{"formula": "BaSrTi2O6", "sg": "Fm-3m", "xc": "PBEsol", "average electron effective mass [m0]": 0.56}
{"formula": "K2S2O4ClF", "sg": "Pm", "xc": "HSE06@PBE", "calculated direct band gap [eV]": 2.807}
{"formula": "Ge3SiO8", "sg": "C2/m", "case": "-0.8% strain applied along the [001] axis", "xc": "rigid-ion Morse (force field)", "E(ε) − E(0) [meV atom⁻¹]": 0.639, "axial stress under uniaxial loading (tensile positive) [GPa]": -2.805}
{"formula": "cubic perovskite CaSnO3", "sg": "Pm-3m", "xc": "vdW-DF", "remark": "doubtful", "directionally averaged hole effective mass (harmonic mean) [m0]": 1.129}